A surface Hf atom (bonded to 6 O, and to O of the adsorbate; 3.2 Å below the adsorbate-free surface's top heavy atom) beside intact adsorbed HCOOH on amorphous HfO2 with 6.7 OH groups/nm² (adsorbed at a surface density of 0.84 × 10¹⁴ per cm²) was studied in r²SCAN ΔSCF on r²SCAN+rVV10 geometries (remark: its lab check passed, but had no case like this; one small patch, and a learned potential made the glass; at best metastable, as a reacted form is lower; less sure for a transition metal in a compound), where its Hf 4f7/2 binding energy shift relative to the substrate peak equals 0.40 eV, its Hf 4f7/2 initial-state shift vs. the substrate line equals 0.29 eV and its final-state term of ΔEB(Hf 4f7/2) relative to the substrate peak equals 0.11 eV.